DFT results

We ran HSE06 hybrid DFT on ZrPd8 [I4/mmm, no. 139] and found that its V/N is 15.4 Å³ per atom.

When Zn2SnTeSe3 [Cm, no. 8] is calculated with HSE06 hybrid DFT (remark: doubtful), the me* is 0.16 mₑ.

We ran r2SCAN+SOC on TaMoZnPt [Pmmm] and found that its V/N is 15.4 Å³ per atom.

We ran WC on ordered Zr2BTe0.5Se0.5 [P-6m2, no. 187] (with the lattice vectors of Zr4C2TeSe) and found that its DOS within ~0.2 eV of EF is 0.513 states/eV per atom.

When TaNi [P4/mmm, no. 123] is calculated with DFT (PBEsol) (remark: without LO-TO splitting), the highest phonon wavenumber at q = 0 (without LO–TO splitting) is 225 cm-1.

When In2H2IBr3 [P3m1, no. 156] (with the lattice vectors of Sc2H2IBr3) is calculated with rVV10, the wavenumber of the lowest-lying optical phonon at the Brillouin zone centre (negative if imaginary) is 25.67 cm-1.

We ran DFT (PBEsol) on Li2H4O2BrI [Pmm2] (+1% uniaxial strain along [001]) and found that its strain energy per atom is 0.108 meV/atom and its stress along the uniaxial loading direction (positive for tension) is 0.345 GPa.

When Ag2ZnPbS4 [I-4, no. 82] is calculated with DFT (PBEsol), the B0 is 63 GPa.